First-principles data

cubic diamond (carbon), interstitial zirconium diffusion, path: the lowest for long-range travel, charge 0; DFT-r2SCAN (remark: depends on the cell's size; this method missed its lab check); lowest principal value of the saddle's elastic dipole less the ground state's orientation average (positive if it expands the crystal): -30.9 eV; middle principal value of the saddle's elastic dipole less the ground state's orientation average (positive if it expands the crystal): -25.8 eV; highest principal value of the saddle's elastic dipole less the ground state's orientation average (positive if it expands the crystal): 49.2 eV
C54 TiSi2 in Fddd, Ge migration by the vacancy mechanism, path: the lowest for long-range travel along one line, on Ti's site, paired with a vacancy of Ti; DFT-r2SCAN (remark: a rival form or path lies close; not checked against measurements); lowest principal value of the saddle's elastic dipole less the ground state's orientation average (positive if it expands the crystal): 6.9 eV; middle principal value of the saddle's elastic dipole less the ground state's orientation average (positive if it expands the crystal): 13.5 eV; highest principal value of the saddle's elastic dipole less the ground state's orientation average (positive if it expands the crystal): 18.5 eV
gold in Fm-3m, ruthenium–vacancy pair moving on the gold sublattice, path: the lowest for long-range travel; DFT-r2SCAN (remark: a rival form or path lies close; the same calculation in PBEsol missed its lab check); lowest principal value of the saddle's elastic dipole less the ground state's orientation average (positive if it expands the crystal): 1.9 eV; middle principal value of the saddle's elastic dipole less the ground state's orientation average (positive if it expands the crystal): 2.1 eV; highest principal value of the saddle's elastic dipole less the ground state's orientation average (positive if it expands the crystal): 8.0 eV
rock-salt magnesium oxide, titanium–vacancy pair moving on the magnesium sublattice, path: the lowest for long-range travel, charge 0; DFT-r2SCAN (remark: not checked against measurements); lowest principal value of the saddle's elastic dipole less the ground state's orientation average (positive if it expands the crystal): 1.6 eV; middle principal value of the saddle's elastic dipole less the ground state's orientation average (positive if it expands the crystal): 5.8 eV; highest principal value of the saddle's elastic dipole less the ground state's orientation average (positive if it expands the crystal): 18.2 eV
α-quartz silica, interstitial hydrogen diffusion, path: the lowest for long-range travel along one line, charge +1; DFT-PBEsol (remark: not checked against measurements); lowest principal value of the saddle's elastic dipole less the ground state's orientation average (positive if it expands the crystal): -6.8 eV; middle principal value of the saddle's elastic dipole less the ground state's orientation average (positive if it expands the crystal): 2.6 eV; highest principal value of the saddle's elastic dipole less the ground state's orientation average (positive if it expands the crystal): 5.8 eV
ordered Hf0.5Zr0.5O2 in Pc, interstitial silver diffusion, an ordered alloy, path: the lowest for long-range travel along one line, charge +1; DFT-r2SCAN (remark: a rival form or path lies close; not checked against measurements); lowest principal value of the saddle's elastic dipole less the ground state's orientation average (positive if it expands the crystal): -11.7 eV; middle principal value of the saddle's elastic dipole less the ground state's orientation average (positive if it expands the crystal): 3.9 eV; highest principal value of the saddle's elastic dipole less the ground state's orientation average (positive if it expands the crystal): 20.5 eV
wurtzite aluminum nitride in P63mc, interstitial boron diffusion, path: the lowest for long-range travel within one plane, charge +3; DFT-PBEsol (remark: not checked against measurements); lowest principal value of the saddle's elastic dipole less the ground state's orientation average (positive if it expands the crystal): -5.8 eV; middle principal value of the saddle's elastic dipole less the ground state's orientation average (positive if it expands the crystal): 2.2 eV; highest principal value of the saddle's elastic dipole less the ground state's orientation average (positive if it expands the crystal): 11.3 eV
fluorite-type CoSi2 in Fm-3m, Pd migration by the vacancy mechanism, path: the lowest for long-range travel, on Co's site, paired with a vacancy of Co; RPBE (remark: not checked against measurements); lowest principal value of the saddle's elastic dipole less the ground state's orientation average (positive if it expands the crystal): -1.8 eV; middle principal value of the saddle's elastic dipole less the ground state's orientation average (positive if it expands the crystal): 3.1 eV; highest principal value of the saddle's elastic dipole less the ground state's orientation average (positive if it expands the crystal): 8.9 eV
diamond cubic silicon, boron–vacancy pair moving on the silicon sublattice, path: the lowest for long-range travel, charge -1; DFT-HSE06 (remark: a rival form or path lies close; the same calculation in r2SCAN missed its lab check); lowest principal value of the saddle's elastic dipole less the ground state's orientation average (positive if it expands the crystal): -21.5 eV; middle principal value of the saddle's elastic dipole less the ground state's orientation average (positive if it expands the crystal): -5.1 eV; highest principal value of the saddle's elastic dipole less the ground state's orientation average (positive if it expands the crystal): 5.3 eV
3C-SiC in F-43m, Ca migration by the interstitial mechanism, path: the lowest for long-range travel, charge +2; DFT-HSE06 (remark: a rival form or path lies close; not checked against measurements); lowest principal value of the saddle's elastic dipole less the ground state's orientation average (positive if it expands the crystal): -11.3 eV; middle principal value of the saddle's elastic dipole less the ground state's orientation average (positive if it expands the crystal): -4.4 eV; highest principal value of the saddle's elastic dipole less the ground state's orientation average (positive if it expands the crystal): 18.8 eV
fcc copper, palladium–vacancy pair moving on the copper sublattice, path: the lowest for long-range travel; RPBE (remark: a rival form or path lies close; the same calculation in PBEsol missed its lab check); lowest principal value of the saddle's elastic dipole less the ground state's orientation average (positive if it expands the crystal): -2.7 eV; middle principal value of the saddle's elastic dipole less the ground state's orientation average (positive if it expands the crystal): 0.7 eV; highest principal value of the saddle's elastic dipole less the ground state's orientation average (positive if it expands the crystal): 4.9 eV
alpha-cobalt, interstitial carbon diffusion, path: the lowest for long-range travel within one plane; DFT-PBEsol (remark: the same calculation in RPBE missed its lab check); lowest principal value of the saddle's elastic dipole less the ground state's orientation average (positive if it expands the crystal): -7.3 eV; middle principal value of the saddle's elastic dipole less the ground state's orientation average (positive if it expands the crystal): 2.0 eV; highest principal value of the saddle's elastic dipole less the ground state's orientation average (positive if it expands the crystal): 11.8 eV